Q: What does HSE06-D3(BJ)//r2SCAN+rVV10 with a ωB97M-V cluster correction give for the etch step (*O)SiF3 + F(g) → *O• + SiF4(g) (F• breaking the last Si-O back bond, from the Si side; once the site has reacted with 1 HF) on amorphous SiO$_2$ film surface carrying 4.1 fluorine atoms per nm² (bonded neighbors of one Si in the initial state: F (1.56 Å), F (1.56 Å), F (1.57 Å), O (1.60 Å), lateral cell area 1.45 nm²) (remark: not checked against measurements; one patch of a glass that a learned potential made; one site of one small amorphous model; the surface is metastable, as it has a lower form)?
A: The pre-reaction adsorption energy, negative for a bound state is -0.01 eV, the ΔE$_{rxn}$ (separated reactants → separated products) is -0.53 eV, the E(adsorbed products) − E(separated reactants) is -0.82 eV and the desorption energy of the gaseous reaction product is 0.29 eV.